With DFT (r2SCAN), we obtain for a Co2Mn2SiGe(11-20) slab in P-6m2, No. 187 (4.0-Å-thick slab) (remark: doubtful: it includes the strain energy of another functional's geometry) a surface energy σ of 1.61 J/m^2.
With MS-B86bl, we obtain for a Sr2OTe(110) slab in Cmcm, No. 63 (8.1-Å-thick slab) (remark: doubtful: it includes the strain energy of another functional's geometry) a surface energy σ of 0.52 J/m^2.
With DFT (r2SCAN), we obtain for a Nb5Ta4(10-10) slab in P-3m1, No. 164 (16.1-Å-thick slab) a surface energy σ of 2.65 J/m^2.
With DFT-PBEsol, we obtain for the (110) surface of NaAlF4 in Cmcm (10.6 Å film) a surface energy σ of 0.59 J/m^2.
With hybrid DFT (HSE06), we obtain for the (100) surface of Hf2TaSi2 in P4/mbm (6.8 Å film) (remark: doubtful: it includes the strain energy of another functional's geometry) a surface energy σ of 2.86 J/m^2.
With hybrid DFT (HSE06), we obtain for a Hf2CN(100) slab in P4/nmm, No. 129 (4.8-Å-thick slab) (remark: doubtful: it includes the strain energy of another functional's geometry) a surface energy σ of 3.72 J/m^2.
Calculations on the (100) surface of MgLaNO in Pca21 (8.5 Å film) with hybrid DFT (HSE06) yield a surface energy σ of 0.78 J/m^2.
Calculations on the (10-10) surface of Ti2Si in P-62m (5.9 Å film) with GAM (remark: doubtful: it includes the strain energy of another functional's geometry) yield a surface energy σ of 2.88 J/m^2.